Crystal; Space group; System; Theory; Remark; Isotropic part of the ⁷⁵As hyperfine interaction [MHz]; Axial hyperfine interaction parameter b for ⁷⁵As (where A∥ = a + 2b) [MHz]
zinc-blende GaAs; F-43m; Sn on Ga's site next to interstitial H, charge +1, spin 1/2, about C3v symmetry, nucleus: As with 3 Ga at 2.47 Å and 1 Sn at 2.60 Å, 2.6 Å from the atom with the most spin, mean of 3 alike; DD-PBE0 on HSE06 geometries; "this charge is never the stable one; the isotropic part lacks core polarization"; 22.5; 26.7